First-principles data

Task: estimate the r²SCAN result for an In atom (bonded to 5 O; 3.58 Å from the defect) at interstitial H (charge +1; as a hydroxyl; nearest metals Ga at 2.4 Å, Ga at 2.7 Å, Zn at 2.7 Å, Ga at 2.8 Å and Ga at 3.2 Å) in amorphous-phase InGaZnO₄ (remark: such values missed their lab check, which had only other elements; a learned potential made the glass; includes a lasting rearrangement of the glass).
Answer: ¹¹⁵In NMR quadrupolar coupling parameter C_Q -212 MHz and electric-field-gradient (EFG) asymmetry η 0.56